{"compound": "orthorhombic lanthanum indate", "method": "DFT-r2SCAN", "theoretical density [g/cc]": 7.12, "energy above the convex hull of competing phases [meV per atom]": -31, "crystal binding energy relative to isolated atoms [eV/atom]": 5.77}
{"compound": "Mn₃ZnN antiperovskite", "method": "DFT-r2SCAN", "theoretical density [g/cc]": 6.57, "energy above the convex hull of competing phases [meV per atom]": 13, "N(EF) [per eV per atom]": 0.34}
{"compound": "La4 Ni3 Ru1 Si4", "space_group": "P4̄m2, tetragonal", "method": "DFT-r2SCAN", "theoretical density [g/cc]": 6.37, "energy above the convex hull of competing phases [meV per atom]": 41, "crystal binding energy relative to isolated atoms [eV/atom]": 5.29, "N(EF) [per eV per atom]": 0.59}
{"compound": "Sc3 Se4", "space_group": "I4/mmm, tetragonal", "method": "DFT-r2SCAN", "theoretical density [g/cc]": 4.74, "energy above the convex hull of competing phases [meV per atom]": 55, "crystal binding energy relative to isolated atoms [eV/atom]": 5.08, "N(EF) [per eV per atom]": 0.30}
{"compound": "Au1 Te3 Tl1", "space_group": "P2₁/m, monoclinic", "method": "r2SCAN+rVV10", "theoretical density [g/cc]": 8.19, "energy above the convex hull of competing phases [meV per atom]": 39, "crystal binding energy relative to isolated atoms [eV/atom]": 2.82}
{"compound": "O6 Sn2 Ti1", "space_group": "P4₂/mnm, tetragonal", "method": "r2SCAN+rVV10", "theoretical density [g/cc]": 6.14, "energy above the convex hull of competing phases [meV per atom]": 31, "crystal binding energy relative to isolated atoms [eV/atom]": 5.61}
{"compound": "Bi1 In1 Si3", "space_group": "P2₁/m, monoclinic", "method": "r2SCAN+rVV10", "theoretical density [g/cc]": 6.22, "energy above the convex hull of competing phases [meV per atom]": 415, "crystal binding energy relative to isolated atoms [eV/atom]": 3.53, "N(EF) [per eV per atom]": 0.44}
{"compound": "Mg2 Pt1 Sn1", "space_group": "F4̄3m, cubic", "method": "DFT-r2SCAN", "theoretical density [g/cc]": 8.24, "crystal binding energy relative to isolated atoms [eV/atom]": 3.47, "N(EF) [per eV per atom]": 0.266}